(010)-oriented ordered Zr0.5Ti0.5PtSi surface (Pmc2_1, no. 26), d_slab = 22.3 Å by v2-sregTM → work function 3.9 eV
(010)-oriented Fe2YLaCGe2 surface (Cm, no. 8), d_slab = 6.0 Å by HSEsol (remark: doubtful) → work function 3.7 eV
(010)-oriented Ga4Ir2Sr3 surface (C2/m, no. 12), d_slab = 4.5 Å by PBEsol → work function 2.9 eV
(001)-oriented MnCrV3 surface (Cmcm, no. 63), d_slab = 6.1 Å by r2SCAN-L → work function 4.7 eV
CaCo4As2, (100) film, about 14 Å thick (on the ordered crystal's own axes), with Bi for the outermost As by HSE06 (remark: doubtful) → work function 4.0 eV
(100)-oriented Pd2LaSb2 surface (P4/nmm, no. 129), d_slab = 7.0 Å by r2SCAN → work function 4.1 eV
(100)-oriented Sc3CAs surface (Cmcm, no. 63), d_slab = 7.1 Å by HSE06 → work function 3.2 eV
ordered W0.5Mo0.5, film with its surfaces parallel to the (100) planes, about 8 Å thick, with niobium in place of the outermost molybdenum by LDA → work function 4.3 eV
(101)-oriented Mn4WNb5 surface (P4/mmm, no. 123), d_slab = 12.0 Å by PBEsol → work function 4.2 eV
(001)-oriented ULiN2 surface (I4_1/amd, no. 141), d_slab = 11.0 Å by PBEsol+SOC (remark: doubtful) → work function 1.9 eV
LaAg2Zn (R-3m), (11-20) surface, 6.9 Å film by r2SCAN → work function 3.5 eV
Mn3Co4Ga (I4/mmm), (100) surface, 4.0 Å film by r2SCAN → work function 4.2 eV
(001)-oriented NbTa10 surface (C2/m, no. 12), d_slab = 7.1 Å by rev-vdW-DF2 → work function 4.0 eV
(001)-oriented Ag5AuY6 surface (P2/m, no. 10), d_slab = 15.2 Å by BEEF-vdW → work function 3.5 eV
NbSiSe (P4/nmm, no. 129), two-dimensional crystal, 1L by HSE06+D3(BJ) (remark: doubtful) → work function 4.6 eV
(100)-oriented SnAg3La4 surface (I4/mmm, no. 139), d_slab = 13.5 Å by PBEsol → work function 3.2 eV
Pt7AlGe2 (I4/mmm), (100) surface, 4.0 Å film by PBEsol → work function 5.1 eV
(101)-oriented Ru2SrGe2 surface (I4/mmm, no. 139), d_slab = 7.9 Å by PBEsol → work function 4.5 eV
(100)-oriented Pd7Sc3 surface (C2/m, no. 12), d_slab = 14.1 Å by PBEsol → work function 3.7 eV
Nb2CuSe6, two-dimensional crystal by PBEsol → work function 5.1 eV
(101)-oriented Sn4Cu surface (P4/nbm, no. 125), d_slab = 8.6 Å by HSEsol → work function 4.1 eV
(110)-oriented MoW5 surface (P4/mmm, no. 123), d_slab = 4.5 Å by r2SCAN+SOC → work function 4.6 eV
PtHf3S8, neutral Hf-site vacancy (site 1 of 2) in a sheet, 36 atoms per supercell by r2SCAN+D3(BJ) → work function 6.6 eV
MgCu5 (R32), (10-10) surface, 5.2 Å film by HSE06 → work function 4.0 eV